compound, space group, method, result
tetragonal AgPt₅P, "P4/mmm, tetragonal", r²SCAN, spectral width of the hyperbolic regime 0.00 eV
monoclinic Ag₂NaK₃As₂, "Pm, monoclinic", r2SCAN+rVV10 shifted to the HSE06 gap, "linear absorption coefficient (direct transitions, 589 nm) 5.7 per μm"